Computed values

SSeTeZn3 (#8), +2.25% shear strain between [001] and [010]
functional: PBEsol
remark: doubtful
εs: 11

LuNaO2 (#194), at 4 GPa
functional: N12
εs: 13

KNa2RbSe2 (#99)
functional: PBEsol
εs: 9

C7GeSi6 (#119)
functional: PBEsol
remark: doubtful
εs: 11

rhombohedral O3PbZr (#160)
functional: PBEsol
remark: doubtful: two programs disagree under PBEsol
εs: 46
expt.: O3PbZr (Pbam): static permittivity = 110 (antiferroelectric)

BeCdS2Se3TeZn4 (#1)
functional: PBEsol
εs: 10

AgAs4Li3Sr4 (#44)
functional: r2SCAN
εs: 20

CsNO3 (#59), +1% biaxial strain in the (100) plane
functional: SOGGA
εs: 7
expt.: unstrained CsNO3 (phase not stated): static permittivity = 8.3 (single crystal, along c, 298 K, at 500 kHz)

Zn3TeS2 (I212121), +3% biaxial strain in the (001) plane
functional: PBEsol
remark: doubtful
εs: 19

Zn6TiO8 (Fm-3m)
functional: PBEsol
εs: 28

HfGeO4 (P21212)
functional: PBEsol
εs: 21

Lu2O12WY4 (#2)
functional: PBEsol
εs: 23

GeHfMgO5 (#36)
functional: PBEsol
εs: 14

HfO6TaY (#102)
functional: r2SCAN+D3(BJ)-ATM
εs: 29

AlH6NaSr (#216)
functional: r2SCAN+D4
εs: 11

LiLa2CuO2S2 (P-4m2), +1.6% biaxial strain in the (100) plane, other dimensions held
functional: PBEsol
εs: 22